First-principles data

- interstitial H in amorphous In-Si-Zn oxide (In:Si:Zn = 3:1:2), mean over O sites bonded to 3 In: DFT (r2SCAN) (remark: a learned potential made the glass; not checked against measurements) energy relative to the average O site (charge +1) -0.31 eV
- interstitial H in amorphous In-Sn-Zn-O with an In:Sn:Zn atomic ratio of 4:1:1, mean over O sites bonded to 3 In + 1 Zn: DFT (r2SCAN) (remark: a learned potential made the glass; not checked against measurements) energy relative to the average O site (charge +1) -0.04 eV